{"formula": "Ni6SbTe2", "sg": "I4mm", "xc": "GGA-PBE", "energy of formation [eV per atom]": 0.00}
{"formula": "Ga3Al3NAs5", "sg": "Pmm2", "xc": "r²SCAN", "remark": "doubtful: it includes the strain energy of another functional's geometry", "energy of formation [eV per atom]": -0.41}
{"formula": "La3TiO6", "sg": "Pm", "xc": "MACE-MPA-0 (machine-learned potential)", "energy of formation [eV per atom]": -3.44}
{"formula": "InB5N2Sb4", "sg": "P3m1", "xc": "MACE-MPA-0 (machine-learned potential)", "energy of formation [eV per atom]": 0.44}